DFT results

crystal  space group  theory  result
MnFe7  Im-3m  PBEsol  elastic tensor component C44 148.3 GPa; highest spin moment of any atom 2.119 μB; ν_H 0.308; longitudinal wave velocity of the polycrystalline aggregate 6.660 km/s; transverse wave speed c_T in a polycrystalline solid 3.511 km/s; Debye temperature (elastic) 528.9 K
BaSrYFeO6  F-43m  WC  highest spin moment of any atom 2.273 μB